DFT results

r²SCAN+rVV10 run on Rb2PdSe2 (space group Immm), (011) surface, ending in Rb over Se finished: surface energy per unit area = 0.37 J m⁻²